hybrid DFT (HSE06) predicts that La3RuZn2 (P4/mmm) (-2.4% biaxial strain in the (001) plane) has a density of electronic states g(E) within roughly 0.2 eV on either side of the Fermi level of 0.817 states/eV per atom, a strain energy of 6.905 meV per atom and a mean biaxial stress (tension positive) of -1.975 GPa.
DFT (LDA) predicts that anti-CdI2-type ditantalum carbide (+1.6% (11-20) biaxial strain) has a theoretical band gap of 0.00 eV. Measurements on unstrained Ta2C (P-3m1) find a band gap of 0 eV (a metal, no gap).